DFT results

Task: estimate the r²SCAN+rVV10 result for the etch step (*O)2SiF2 + F(g) → (*O)SiF3 + *O• (F• breaking the Si-O back bond, from the Si side; once the site has reacted with 1 HF) on α-cristobalite SiO2(101) with 4.9 F per nm² (1.63 nm² cell) (remark: this method missed its lab check on barriers; no saddle was found; semilocal DFT tends to lower or remove radicals' barriers; the barrier from the intact adsorbed state is unknown).
Answer: forward activation energy, relative to the initial state (IS) 0.00 eV

Task: estimate the r²SCAN+rVV10 result for the (0001) surface of wurtzite (P63mc) AlN (with water at a chemical potential of -1.0 eV from a free molecule's energy at 0 K, lowest termination found, mean of both sides, with OH⁻ added on the polarization's positive face and H⁺ added on its negative one) (remark: this method missed its lab check).
Answer: surface energy 0.70 J/m²

Q: What does LAK on r²SCAN geometries give for an In atom (bonded to 5 O; 3.89 Å from the defect) at an O vacancy holding two H (charge +2; as one H on metal and a hydroxyl; the missing O was bonded to 3 In and 1 Ga; nearest metals In at 2.2 Å, In at 2.2 Å, In at 2.3 Å, Ga at 2.4 Å and In at 3.1 Å) in non-crystalline In–Ga–Zn oxide with [In]:[Ga]:[Zn] = 4:1:1 (remark: such values missed their lab check, which had only other elements; a learned potential made the glass)?
A: The quadrupole coupling constant C_Q of ¹¹⁵In is -110 MHz.

Q: What does ωB97M-V//r²SCAN+rVV10 with a CCSD(T) cluster correction give for the etch step (*Si)2(*SiH)GeH + HF(g) → (*Si)(*SiH)GeHF + *SiH (HF breaking the Ge-Si back bond) on Si0.5Ge0.5(100)-(2×1), with one H on each dimer atom (at a site where one Ge atom starts bonded to H at 1.54, Si at 2.40, Si at 2.41, Si at 2.44 Å, 1.22 nm² cell) (remark: not checked against measurements; one random arrangement of the alloy)?
A: The adsorption energy before reaction (negative if bound) is -0.18 eV and the reaction energy from the separated reactants to the product is 0.44 eV.

Q: What does r²SCAN+rVV10 give for a single Bi adatom on a WSe2 monolayer (no chemical reaction with the support) (remark: this method missed its lab check)?
A: The −E_ads, relative to the free atom (positive for stable adsorption) is 0.29 eV.

Task: estimate the DFT (r2SCAN) result for an extra F atom in amorphous Mo2C (in one cell, at the most stable site, with nearby atoms Mo 2.22, Mo 2.23, Mo 2.23, Mo 2.26 Å away) (remark: a most stable site has a host atom moved to another place, and a lower one may have been missed; a learned potential made the glass).
Answer: frequency of the lowest of three localized F vibrations with the host held fixed 269 1/cm, median of the three fluorine vibration frequencies in the frozen-host approximation 294 1/cm and fluorine vibrational wavenumber in the fixed host (highest of three modes) 298 1/cm

Task: estimate the optB88-vdW//rev-vdW-DF2 result for the NH3* + I* → NH2* + HI* step on the (0001) surface of Ru (remark: not checked against measurements).
Answer: reaction energy at infinite separation of the adsorbed species 2.20 eV

Q: What does DFT (PBEsol) give for C in an interstitial position in ruthenium monoaluminide (RuAl) (space group Pm-3m, no. 221) (remark: not checked against measurements)?
A: The ΔEf relative to the most stable C site (Ru-rich limit set by E_f = 0 for a native defect) is 0.00 eV, the ΔEf relative to the most stable C site (Al-rich limit set by E_f = 0 for a native defect) is 0.00 eV and the defect formation energy relative to the lowest-energy C site, with chemical potentials halfway between their extremes is 0.00 eV.

Q: What does RPBE on r²SCAN geometries give for the recoil ejection of Cl from the surface of clean Si(100)-p(2×2) buckled-dimer surface after addition of 6.8 Cl atoms per nm² (topmost Cl, bonded to 1 surface Si atom, initial velocity along the outward normal, 1.18 nm² supercell, T = 0 K) (remark: the same calculation in r2SCAN missed its lab check on differences between elements' cohesive energies)?
A: The neutral Cl removal energy at frozen geometry is 3.78 eV.

Task: estimate the hybrid DFT (HSE06) result for a substitutional Ru dopant in diamond (carbon) (global-minimum configuration found for each charge state) (remark: a charge isn't stable at this strain).
Answer: change in defect formation energy at +2% biaxial strain in the (001) plane, most favorable orientation, charge state +1, Fermi level at the VBM -1040 meV

Q: What does PBEsol on rescaled r²SCAN geometries (VASP) give for selenium replacing silver at the intrinsic stacking fault on the (111) plane in metallic silver (Ag) (space group Fm-3m, no. 225) (remark: not checked against measurements)?
A: The segregation energy at the site closest to the fault plane (negative = bound) is -0.088 eV.

Q: What does DFT (PBEsol) give for antipolar orthorhombic (Pbca) ZrO2 with Y on 6.25% of the cation sites and Nb on 6.25% of the cation sites (stress-free, one quasi-random Zr28Y2Nb2O64 cell) (remark: not checked against measurements)?
A: The min(apc, bpc, cpc) is 5.029 angstrom, the intermediate pseudocubic lattice parameter is 5.079 angstrom and the pseudocubic long-axis length is 5.250 angstrom.

Q: What does DFT (r2SCAN) give for an O monovacancy in zircon-type ZrSiO4 (global-minimum configuration found for each charge state) (remark: not checked against measurements)?
A: The lowest principal elastic dipole moment at charge +2 and EF = Ev (positive sign: defect expands the lattice) is -4.5 eV, the intermediate principal value of the elastic dipole tensor (positive = expansive) for charge state +2, Fermi level at the VBM is 1.7 eV and the largest eigenvalue of the defect force-dipole tensor at charge +2, with the Fermi level at the valence band edge (positive when the defect expands the lattice) is 11.8 eV.

Q: What does DFT (r2SCAN) give for an O atom (bonded to 2 Ga and 1 Zn; 2.75 Å from the defect) at interstitial H (charge -1; as H on metal; nearest metals Ga at 1.6 Å, Ga at 2.2 Å, Ga at 3.0 Å, Zn at 3.1 Å and Zn at 3.3 Å) in non-crystalline Ga-Zn oxide of metal composition Ga:Zn = 1:1 (remark: not checked against measurements; a learned potential made the glass; usually not the lowest form at this charge; without the cell's charged background, about 0.2 eV higher per unit of positive charge; with the core hole its sign may differ)?
A: The O 1s binding energy shift in the initial-state approximation, relative to the O mean in the pristine film is -0.11 eV and the defect-induced initial-state shift in the O 1s binding energy of the same atom is -0.18 eV.

Task: estimate the DFT (PBEsol) result for the Y adatom on Al-terminated D019 Al3Y(10-11) (unreconstructed surface, lowest-energy termination) (remark: not checked against measurements; its lowest form is Y on Al's site plus Al adatom; this ideal face wouldn't be stable in equilibrium).
Answer: ΔEf^eff vs. stoichiometric bulk at 300 °C 1.26 eV

Task: estimate the ωB97M-V/C-PCM//B3LYP-D4 result for the aqueous cleavage of the Si-N bond of Si(NH2)2F-NHSiH3 (a cluster model of silicon nitride) by H2PO4⁻ (3 further explicit waters, etchant at 1 mol/L, associative path) (remark: this method missed its lab check; probably overstates the barrier, as another protonated group would leave first; rough, as its top isn't a saddle; ωB97M-V's Si-N barriers are far below those from measured etch rates).
Answer: Δ‡G at 25 °C (greatest increase from the reactants or any preceding local minimum) 57.4 kJ/mol and lg(k/s⁻¹) per bond from Eyring theory at 25 °C and c(etchant) = 1 mol/L 2.7

Task: estimate the optB88-vdW//rev-vdW-DF2 result for the C–C scission C2(a) → 2 C(a) on the Mo(110) slab (remark: the same calculation in rev-vdW-DF2 missed its lab check).
Answer: activation barrier relative to the adsorbed reactant 1.78 eV

Task: estimate the LC-ωPBE-D3(BJ)/SMD//B3LYP-D4 result for the reaction of the OH⁻ anion with Ga(OH)2(H2O)–AsH2 (model compound for GaAs) that cleaves the Ga–As linkage in water (microsolvated by 4 additional H2O, c(etchant) = 1 mol/L, bond hydrolysis) (remark: this method missed its lab check; no saddle was found, so a constrained structure stands in for it; includes the metal's uptake of water; the metal may hold too few waters).
Answer: ΔG‡ of the first step (concerted Ga–O formation and Ga–As cleavage) measured from the separated reactants at 25 °C 33.8 kJ/mol

Task: estimate the r²SCAN ΔSCF on r²SCAN+rVV10 geometries result for an Al atom (bonded to C and 2 Cl, and to N of the surface) of intact adsorbed AlMeCl2 on β-Si3N4(0001) slab terminated by 6.0 NH2 and 6.0 NH per square nanometer of surface (adsorption density 0.67 nm⁻²) (remark: not checked against measurements).
Answer: core-level Al 2p3/2 binding-energy shift (relative to Al bonded to C and 2 Cl in gaseous AlMeCl2) -3.53 eV, initial-state part of the Al 2p3/2 shift (relative to Al bonded to C and 2 Cl in gaseous AlMeCl2) -2.36 eV and final-state (screening) part of the Al 2p3/2 shift (relative to Al bonded to C and 2 Cl in gaseous AlMeCl2) -1.17 eV

Task: estimate the HSE06 on r²SCAN geometries result for a metal with a share of the trapped electrons at interstitial H (charge -1; with two electrons trapped on metals) in non-crystalline In–Ga–Zn oxide with [In]:[Ga]:[Zn] = 1:3:6 (remark: such values missed their lab check, which had only other elements; a learned potential made the glass; some sites may ionize in a larger cell; some sites include a lasting rearrangement of the glass; most sites are probably less stable than at charge +1).
Answer: ¹¹⁵In NMR quadrupolar coupling magnitude abs(C_Q), averaged over 11 In sites 291 MHz, minimum magnitude of the ¹¹⁵In quadrupolar coupling constant C_Q over 11 In sites 84 MHz, ¹¹⁵In C_Q magnitude (max. of 11 In sites) 460 MHz and ¹¹⁵In C_Q magnitude std. dev. (1σ, 11 In sites) 114 MHz

Q: What does DFT (r2SCAN) give for polar orthorhombic (Pca21) Hf0.5Zr0.5O2 with La on 12.5% of the cation sites and compensating vacancies on 3.12% of the O sites (ε_biax = 0%, (001) film, one Hf14Zr14La4O62 SQS, monodomain, axes: 1 long, 3 along P (P = 0 in fluorite)) (remark: not checked against measurements)?
A: The elastic stiffness coefficient c44 (Voigt notation) is 71 GPa, the elastic stiffness coefficient c55 (Voigt notation) is 57 GPa and the elastic stiffness coefficient c66 (Voigt notation) is 76 GPa.

Task: estimate the HSE06 on r²SCAN geometries result for a Zn atom (bonded to 4 O; 3.96 Å from the defect) at an O vacancy (charge +2; the missing O was bonded to 2 In and 1 Zn; nearest metals In at 2.1 Å, In at 2.4 Å, Zn at 2.7 Å, Ga at 3.1 Å and Zn at 3.4 Å) in amorphous In-Ga-Zn oxide (In:Ga:Zn = 2:1:2) (remark: such values missed their lab check; a learned potential made the glass).
Answer: C_Q(⁶⁷Zn) -20.4 MHz

Task: estimate the DFT (r2SCAN) result for interstitial H near the interface of amorphous Al2O3 on amorphous In3GaZn2O8 (2.5 Å into the amorphous In3GaZn2O8 from interface 1, bonded to 1 O at charge +1, bonded to 1 O at charge -1, Fermi level at the VBM of amorphous In3GaZn2O8, against H2 molecules) (remark: one site in one model; not checked against measurements).
Answer: formation energy of the +1 charge state -2.30 eV

Task: estimate the r²SCAN-D4//ωB97X-D3(BJ) result for gaseous ZnCpEt (name: (cyclopentadienyl)(ethyl)zinc) (remark: not checked against measurements).
Answer: ionization energy without geometry relaxation 8.39 eV and IE_ad (rearranged cation structure) 8.00 eV